Simulation summary

Calculations on a rearranged configuration of clean monoclinic ZrO2(001) after HCl adsorption at 2.8 molecules/nm² (1.07 nm² surface cell) with r2SCAN+rVV10 (remark: a rebuilt layer, which a real surface needn't reach; from a provisional projection) yield a mean H-O ICOHP for added hydrogen bonded to 1 O of -9.27 eV and a mean H-O bond order (ICOBI) for added H bonded to 1 O of 0.74.
Calculations on the initially clean SrO-terminated tetragonal SrTiO3(001) slab with 5.0 HBr per square nanometre adsorbed (1.21 nm² surface cell) with r2SCAN+rVV10 (remark: a rebuilt layer, which a real surface needn't reach; from a provisional projection) yield a mean H-O ICOHP for added hydrogen bonded to 1 O of -9.42 eV and a mean H-O bond order (ICOBI) for added H bonded to 1 O of 0.75.
With r2SCAN+rVV10, we obtain for initially clean amorphous InGaZnO4 after adsorption of 3.4 HF/nm² (1.16 nm² surface cell) (remark: a rebuilt layer, which a real surface needn't reach; from a provisional projection; one patch of a glass that a learned potential made) a mean H-O ICOHP for added hydrogen bonded to 1 O of -9.36 eV and a mean H-O bond order (ICOBI) for added H bonded to 1 O of 0.76.